1. hydroxylated α-Al2O3(0001), with 15.3 bridging OH per nm², band of the O-H stretch of hydrogen-bonded OH bonded to two Al (2 modes per cell) at the reacting site before the step O-H* + HfBr4 → O-HfBr3* + HBr, 1.4 nm² cell: rev-vdW-DF2 (remark: such values missed their lab check in r2SCAN+rVV10) intensity-weighted mean harmonic frequency 3428 1/cm